Calculated properties

| Crystal | Space group | Case | Functional | Remark | CBM depth below vacuum [eV] | observed |
|---|---|---|---|---|---|---|
| Ca2MnO4 (dicalcium manganate) | I4/mmm | (101) slab, MnO-terminated, with O beneath, from the bulk band edges | r²SCAN+U | - | 4.1 | - |
| Ba3O2S(10-12) | P-3m1 | Ba-terminated, with O beneath, from the bulk band edges | HSE06 | - | 1.3 | - |
| Cu2AgPS4(101) | I-42m | terminated by half a layer of Ag, with S beneath, from the bulk band edges | HSE06 | - | 3.0 | - |
| MgHfO3 (magnesium hafnate) | R-3 | (01-12) slab, terminated by 2 O, with MgHf beneath, from the bulk band edges | HSE06 | - | 0.4 | - |
| LuYO4(100) | Cm | O-terminated, with O and Lu beneath, from the bulk band edges | r2SCAN | - | 2.4 | - |
| Ho2ZnS2O14Te2(001) | P-1 | Ho-terminated, with O beneath, from the bulk band edges | r2SCAN | 4f levels left out | 3.1 | - |
| SrTiP2O8(100) | C2/m | O-terminated, with O beneath, from the bulk band edges | r2SCAN | - | 6.6 | - |
| PdK2As2(100) | Cmcm | As-terminated, with K2Pd beneath, from the bulk band edges | r²SCAN+rVV10 | - | 2.3 | - |
| wurtzite beryllium oxide(21-30) | - | BeO-terminated, with BeO beneath, from the bulk band edges | r2SCAN | - | -0.9 | BeO (P63mc): electron affinity = 1.5 eV |
| Nb7LaO19(10-10) | P321 | terminated by 2 O, with O and 3 O beneath, from the bulk band edges | r2SCAN | - | 4.0 | - |
| Sr7Hf(BO3)6 | R-3 | (31-42) surface, ending in 2 O over O and BO, from the bulk band edges | r2SCAN | - | 0.8 | - |
| AlNaTe2(110) | I4/mcm | terminated by half a layer of Na, with Te beneath, from the bulk band edges | r²SCAN+rVV10 | - | 2.4 | - |
| ZnSr2O3(101) | Pnma | Zn-terminated, with O beneath, from the bulk band edges | r2SCAN | - | 1.8 | - |
| Zr2FePdBi2 | I-42d | (101) surface, ending in half a plane of ZrBi over Pd, from the bulk band edges | r2SCAN | - | 3.1 | - |
| MoY6O12(11-20) | R-3 | Y-terminated, with O beneath, from the bulk band edges | HSE06 | - | 1.3 | - |
| Ti4Sr3BaO12(101) | P4/mmm | terminated by half a layer of SrO, with TiO2, SrO, TiO2 and BaO beneath, from the bulk band edges | r2SCAN | - | 2.8 | - |
| NiP2O6 (nickel metaphosphate) | C2/c | (11-1) slab, O-terminated, with Ni (out of NiO), O, PO, O, O, O, PO, P (out of PO) and O beneath, from the bulk band edges | HSE06 | - | 3.9 | - |
| Al4InAgSe8(100) | C2 | Se-terminated, with AlSe and AgInAl2Se4 beneath, from the bulk band edges | HSE06 | - | 4.7 | - |
| GaSO4F(100) | P-1 | terminated by half a layer of O, with S, half a layer of O and O beneath, from the bulk band edges | HSE06 | - | 4.9 | - |
| Zn3Te2Se(13-3) | Cc | Zn-terminated, with Zn4Te4Se2 beneath, from the bulk band edges | r²SCAN+rVV10 | - | 3.8 | - |
| HfSe3 | Cmcm | (010) surface, ending in 2 Se over Hf, from the bulk band edges | HSE06 | - | 4.9 | - |
| VTiLa2N5(100) | Cmc21 | VTiLa2N5-terminated, with VTiLa2N5 beneath, from the bulk band edges | r2SCAN | - | 2.4 | - |
| Ba3Al10GeO20 | C2/m | (100) surface, ending in 2 O over Ba, from the bulk band edges | HSE06 | - | 0.3 | - |
| CaZn7O8 | P3m1 | (11-20) surface, ending in CaZn3O4 over O, from the bulk band edges | r2SCAN | - | 3.5 | - |